| crystal | system | method | remark | ΔE_B(O 1s, initial state) with respect to the pristine-film O average [eV] | defect-induced initial-state shift in the O 1s binding energy of the same atom [eV] |
|---|---|---|---|---|---|
| a-In–Ga–Zn–O with cation ratio In:Ga:Zn = 10:1:1 | O atom (bonded to 2 In and 1 Ga; 2.85 Å from the defect) at an O vacancy with one H 3.3 Å away (charge -1; as H on metal; the missing O was bonded to 2 Ga and 1 Zn; the metals nearest to the vacant site are Ga at 1.6 Å, In at 2.0 Å, Ga at 2.2 Å, Zn at 3.3 Å and In at 3.7 Å) | r²SCAN | not checked against measurements; a learned potential made the glass; it may ionize in a larger cell; metals trap two of the electrons, and in HSE06 such forms are almost never as stable as charge +1; includes a lasting rearrangement of the glass; without the cell's charged background, about 0.2 eV higher per unit of positive charge; with the core hole its sign may differ | -0.09 | -0.06 |
| amorphous In-Ga-Zn oxide (In:Ga:Zn = 3:2:1) | O atom (bonded to 3 In and 1 Ga; 3.12 Å from the defect) at interstitial H (charge -1; as H on metal; nearest metals In at 1.8 Å, In at 2.2 Å, Ga at 3.0 Å, Zn at 3.6 Å and In at 3.7 Å) | r²SCAN | not checked against measurements; a learned potential made the glass; usually not the lowest form at this charge; includes a lasting rearrangement of the glass; without the cell's charged background, about 0.2 eV higher per unit of positive charge; with the core hole its sign may differ | 0.54 | 0.27 |
| amorphous Ga2O3 | O atom (bonded to 3 Ga; 2.57 Å from the defect) at an O vacancy (charge +2; the missing O was bonded to 3 Ga; nearest metals Ga at 2.3 Å, Ga at 2.3 Å, Ga at 2.5 Å, Ga at 3.1 Å and Ga at 3.1 Å) | r²SCAN | not checked against measurements; a learned potential made the glass; without the cell's charged background, about 0.2 eV higher per unit of positive charge; with the core hole its sign may differ | 1.02 | 0.88 |
| non-crystalline Ga-Zn oxide of metal composition Ga:Zn = 1:2 | O atom (bonded to 2 Ga and 1 Zn; to 2 Ga and 2 Zn without the defect; 3.00 Å from the defect) at an O vacancy with one H 3.9 Å away (charge -1; as H on metal; the missing O was bonded to 1 Ga and 3 Zn; the metals nearest to the vacant site are Zn at 1.5 Å, Zn at 1.6 Å, Zn at 1.8 Å, Zn at 2.0 Å and Zn at 3.3 Å) | r²SCAN | not checked against measurements; a learned potential made the glass; metals trap two of the electrons, and in HSE06 such forms are almost never as stable as charge +1; without the cell's charged background, about 0.2 eV higher per unit of positive charge; with the core hole its sign may differ | 0.25 | -0.39 |
| amorphous In-Zn oxide (In:Zn = 2:1) | O atom (bonded to 4 In; 3.45 Å from the defect) at an O vacancy with one H 3.1 Å away (charge -1; as H on metal; the missing O was bonded to 3 In; the metals nearest to the vacant site are In at 1.5 Å, In at 2.1 Å, In at 2.4 Å, Zn at 2.4 Å and In at 3.6 Å) | r²SCAN | not checked against measurements; a learned potential made the glass; it may ionize in a larger cell; metals trap two of the electrons, and in HSE06 such forms are almost never as stable as charge +1; includes a lasting rearrangement of the glass; without the cell's charged background, about 0.2 eV higher per unit of positive charge; with the core hole its sign may differ | 0.24 | 0.18 |
| a-In–Ga–Zn–O with cation ratio In:Ga:Zn = 1:3:6 | O atom (bonded to 2 Ga and 1 Zn; 3.88 Å from the defect) at interstitial H (charge -1; as a hydroxyl; nearest metals Ga at 2.3 Å, Zn at 2.3 Å, Zn at 2.6 Å, Zn at 2.7 Å and Zn at 2.8 Å) | r²SCAN | not checked against measurements; a learned potential made the glass; metals trap two of the electrons, and in HSE06 such forms are almost never as stable as charge +1; without the cell's charged background, about 0.2 eV higher per unit of positive charge; with the core hole its sign may differ | 0.00 | -0.45 |
| non-crystalline Ga-Zn oxide of metal composition Ga:Zn = 2:1 | O atom (bonded to 2 Ga and 2 Zn; 3.73 Å from the defect) at an O vacancy holding two H (charge 0; as two H on metals; the missing O was bonded to 2 Ga and 1 Zn; nearest metals Ga at 1.7 Å, Ga at 1.9 Å, Zn at 2.0 Å, Zn at 3.0 Å and Ga at 3.1 Å) | r²SCAN | not checked against measurements; a learned potential made the glass; with the core hole its sign may differ | -0.40 | -0.01 |
| a-In–Ga–Zn–O with cation ratio In:Ga:Zn = 1:2:1 | O atom (bonded to 1 In and 2 Ga; 3.13 Å from the defect) at an O vacancy (charge +2; the missing O was bonded to 1 In, 1 Ga and 1 Zn; nearest metals Zn at 2.4 Å, Ga at 2.8 Å, In at 2.9 Å, Ga at 3.1 Å and Ga at 3.2 Å) | r²SCAN | not checked against measurements; a learned potential made the glass; without the cell's charged background, about 0.2 eV higher per unit of positive charge; with the core hole its sign may differ | 0.82 | 0.22 |
| In2O3 (amorphous) | O atom (bonded to 3 In; 2.98 Å from the defect) at an O vacancy (charge +2; the missing O was bonded to 3 In; nearest metals In at 2.1 Å, In at 2.2 Å, In at 2.5 Å, In at 3.4 Å and In at 3.8 Å) | r²SCAN | not checked against measurements; a learned potential made the glass; without the cell's charged background, about 0.2 eV higher per unit of positive charge; with the core hole its sign may differ | 0.00 | 0.38 |
| non-crystalline In-Ga oxide of metal composition In:Ga = 1:5 | O atom (bonded to 3 Ga; 3.07 Å from the defect) at an O vacancy with two H 4.0 and 5.8 Å away (charge +2; as one H on metal and a hydroxyl; the missing O was bonded to 3 Ga; the metals nearest to the vacant site are Ga at 2.1 Å, Ga at 2.2 Å, Ga at 2.6 Å, Ga at 2.8 Å and Ga at 3.0 Å) | r²SCAN | not checked against measurements; a learned potential made the glass; includes a lasting rearrangement of the glass; without the cell's charged background, about 0.2 eV higher per unit of positive charge; with the core hole its sign may differ | 0.31 | -0.21 |
| a-In–Ga–Zn–O with cation ratio In:Ga:Zn = 2:1:2 | O atom (bonded to 2 In and 1 Ga; 3.24 Å from the defect) at interstitial H (charge -1; as H on metal; nearest metals In at 1.8 Å, In at 2.0 Å, Zn at 2.4 Å, Zn at 2.7 Å and In at 3.2 Å) | r²SCAN | not checked against measurements; a learned potential made the glass; usually not the lowest form at this charge; without the cell's charged background, about 0.2 eV higher per unit of positive charge; with the core hole its sign may differ | 0.04 | -0.20 |
| non-crystalline In-Zn oxide of metal composition In:Zn = 5:1 | O atom (bonded to 3 In; 2.73 Å from the defect) at two interstitial H from a split H2 (charge 0; as one H on metal and a hydroxyl; the metals nearest to either H are In at 1.8 Å, Zn at 2.3 Å, In at 2.6 Å, In at 2.8 Å and In at 3.2 Å) | r²SCAN | not checked against measurements; a learned potential made the glass; with the core hole its sign may differ | -0.33 | -0.04 |
| a-In–Ga–Zn–O with cation ratio In:Ga:Zn = 4:1:1 | O atom (bonded to 2 In, 1 Ga and 1 Zn; 3.94 Å from the defect) at interstitial H (charge +1; as a hydroxyl; nearest metals Zn at 2.4 Å, Ga at 2.5 Å, In at 2.6 Å, In at 2.8 Å and In at 2.9 Å) | r²SCAN | not checked against measurements; a learned potential made the glass; without the cell's charged background, about 0.2 eV higher per unit of positive charge; with the core hole its sign may differ | 0.09 | 0.15 |
| non-crystalline In-Ga oxide of metal composition In:Ga = 1:1 | O atom (bonded to 1 In and 2 Ga; 3.51 Å from the defect) at interstitial H (charge +1; as a hydroxyl; nearest metals In at 2.7 Å, In at 2.7 Å, In at 2.8 Å, Ga at 3.0 Å and Ga at 3.4 Å) | r²SCAN | not checked against measurements; a learned potential made the glass; without the cell's charged background, about 0.2 eV higher per unit of positive charge; with the core hole its sign may differ | 0.95 | 0.30 |
| a-In–Ga–Zn–O with cation ratio In:Ga:Zn = 3:1:2 | O atom (bonded to 2 In and 1 Ga; 3.44 Å from the defect) at interstitial H (charge +1; as a hydroxyl; nearest metals Zn at 2.4 Å, Zn at 2.5 Å, Zn at 2.7 Å, Zn at 2.8 Å and Ga at 3.1 Å) | r²SCAN | not checked against measurements; a learned potential made the glass; without the cell's charged background, about 0.2 eV higher per unit of positive charge; with the core hole its sign may differ | -0.04 | 0.00 |
| a-In–Ga–Zn–O with cation ratio In:Ga:Zn = 1:4:1 | O atom (bonded to 3 Ga and 1 Zn; 3.76 Å from the defect) at interstitial H (charge -1; as H on metal; nearest metals Zn at 1.8 Å, In at 1.9 Å, Ga at 2.9 Å, Zn at 2.9 Å and In at 3.1 Å) | r²SCAN | not checked against measurements; a learned potential made the glass; usually not the lowest form at this charge; without the cell's charged background, about 0.2 eV higher per unit of positive charge; with the core hole its sign may differ | -0.06 | 0.10 |
| amorphous In-Zn oxide (In:Zn = 1:3) | O atom (bonded to 2 In and 2 Zn; 3.91 Å from the defect) at an O vacancy holding one H (charge -1; as H on metal; the missing O was bonded to 1 In and 3 Zn; nearest metals Zn at 1.5 Å, Zn at 1.9 Å, In at 2.2 Å, Zn at 2.7 Å and Zn at 2.9 Å) | r²SCAN | not checked against measurements; a learned potential made the glass; it may ionize in a larger cell; metals trap two of the electrons, and in HSE06 such forms are almost never as stable as charge +1; without the cell's charged background, about 0.2 eV higher per unit of positive charge; with the core hole its sign may differ | 0.48 | 0.04 |
| non-crystalline In-Ga oxide of metal composition In:Ga = 2:1 | O atom (bonded to 2 In and 1 Ga; 2.67 Å from the defect) at interstitial H (charge +1; as a hydroxyl; nearest metals In at 2.5 Å, In at 2.7 Å, Ga at 2.7 Å, In at 2.7 Å and In at 2.9 Å) | r²SCAN | not checked against measurements; a learned potential made the glass; without the cell's charged background, about 0.2 eV higher per unit of positive charge; with the core hole its sign may differ | -0.05 | 0.21 |
| a-In–Ga–Zn–O with cation ratio In:Ga:Zn = 1:1:2 | O atom (bonded to 1 In, 1 Ga and 1 Zn; 2.78 Å from the defect) at an O vacancy holding one H (charge +1; as H on metal; the missing O was bonded to 1 In, 1 Ga and 2 Zn; nearest metals Ga at 1.8 Å, Zn at 2.2 Å, In at 2.5 Å, Zn at 2.9 Å and Ga at 3.2 Å) | r²SCAN | not checked against measurements; a learned potential made the glass; without the cell's charged background, about 0.2 eV higher per unit of positive charge; with the core hole its sign may differ | 0.01 | 0.11 |
| amorphous InGaZnO4 of low density (5.24 g/cm³) | O atom (bonded to 1 In and 2 Ga; 3.08 Å from the defect) at an O vacancy with one H 2.6 Å away (charge -1; as H on metal; the missing O was bonded to 2 In and 2 Zn; the metals nearest to the vacant site are In at 1.6 Å, In at 2.0 Å, Zn at 2.2 Å, Zn at 2.3 Å and Ga at 3.4 Å) | r²SCAN | not checked against measurements; a learned potential made the glass; metals trap two of the electrons, and in HSE06 such forms are almost never as stable as charge +1; without the cell's charged background, about 0.2 eV higher per unit of positive charge; with the core hole its sign may differ | -0.15 | -0.17 |
| a-In–Ga–Zn–O with cation ratio In:Ga:Zn = 2:1:1 | O atom (bonded to 2 In and 2 Zn; 3.10 Å from the defect) at an O vacancy holding one H (charge +1; as H on metal; the missing O was bonded to 1 In and 2 Ga; nearest metals Ga at 1.7 Å, Ga at 2.2 Å, In at 2.3 Å, In at 3.0 Å and Zn at 3.4 Å) | r²SCAN | not checked against measurements; a learned potential made the glass; without the cell's charged background, about 0.2 eV higher per unit of positive charge; with the core hole its sign may differ | 0.69 | 0.03 |
| non-crystalline Ga-Zn oxide of metal composition Ga:Zn = 1:5 | O atom (bonded to 1 Ga and 3 Zn; 3.32 Å from the defect) at an O vacancy (charge +2; the missing O was bonded to 1 Ga and 2 Zn; nearest metals Zn at 2.0 Å, Zn at 2.7 Å, Ga at 2.7 Å, Zn at 2.8 Å and Zn at 3.0 Å) | r²SCAN | not checked against measurements; a learned potential made the glass; includes a lasting rearrangement of the glass; without the cell's charged background, about 0.2 eV higher per unit of positive charge; with the core hole its sign may differ | 0.32 | 0.44 |
| amorphous In-Zn oxide (In:Zn = 1:5) | O atom (bonded to 1 In and 2 Zn; to 1 In and 3 Zn without the defect; 2.99 Å from the defect) at interstitial H (charge -1; as H on metal; nearest metals Zn at 1.6 Å, Zn at 1.6 Å, Zn at 2.6 Å, Zn at 2.7 Å and Zn at 2.9 Å) | r²SCAN | not checked against measurements; a learned potential made the glass; the structure isn't a minimum in HSE06; usually not the lowest form at this charge; includes a lasting rearrangement of the glass; without the cell's charged background, about 0.2 eV higher per unit of positive charge; with the core hole its sign may differ | -0.41 | -0.14 |
| non-crystalline In-Zn oxide of metal composition In:Zn = 1:2 | O atom (bonded to 1 In and 3 Zn; 2.48 Å from the defect) at an O vacancy holding one H (charge -1; as H on metal; the missing O was bonded to 5 Zn; nearest metals Zn at 1.8 Å, Zn at 1.9 Å, Zn at 2.1 Å, Zn at 2.2 Å and Zn at 2.3 Å) | r²SCAN | not checked against measurements; a learned potential made the glass; it may ionize in a larger cell; metals trap two of the electrons, and in HSE06 such forms are almost never as stable as charge +1; without the cell's charged background, about 0.2 eV higher per unit of positive charge; with the core hole its sign may differ | 0.06 | -0.23 |